First-principles data

Crystal  Space group  Functional  Result
4H-SrMnO3  P63/mmc  r2SCAN+U  Mn 3d orbital occupancy per atom 4.8; centre of gravity of the occupied Mn 3d states with respect to the top of the valence band -3.91 eV; O 2p orbital occupancy per atom 5.1; centre of gravity of the occupied O 2p states with respect to the top of the valence band -2.45 eV
Ce2PdCuSb4  P-4m2  r2SCAN+rVV10  magnitude of e²qQ/h at the Cu site 4.34 MHz; highest zero-field quadrupole resonance frequency of the Cu nuclei 2.17 MHz